We ran CCSD(T)//ωB97X-D3(BJ) on gaseous Cu(NMe2) (name: (dimethylamido)copper) (remark: not checked against measurements) and found that its vertical IP is 7.08 eV, its EA_v is 0.78 eV, its EA (adiabatic) is 0.83 eV and its vertical detachment energy of the anion is 0.96 eV.
When gaseous VMe (name: methylvanadium) is calculated with CCSD(T)//ωB97X-D3(BJ) (remark: not checked against measurements), the vertical IP is 6.79 eV, the EA_v is 0.75 eV, the EA (adiabatic) is 0.78 eV and the vertical detachment energy of the anion is 0.79 eV.
When gaseous Mo(PF3)4 (name: tetrakis(trifluorophosphine)molybdenum) is calculated with B2GP-PLYP-D3(BJ)//ωB97X-D3(BJ) (remark: not checked against measurements), the vertical IP is 9.16 eV, the adiabatic ionisation energy is 8.45 eV, the EA_v is 1.99 eV, the EA (adiabatic) is 2.36 eV and the vertical detachment energy of the anion is 2.88 eV.
We ran PBE0-D3(BJ)//ωB97X-D3(BJ) on gaseous Si(CH2tBu)Cl3 (name: trichloro(neopentyl)silane) (remark: not checked against measurements) and found that its vertical IP is 10.28 eV, its adiabatic ionisation energy is 9.57 eV and its vertical detachment energy of the anion is 2.54 eV.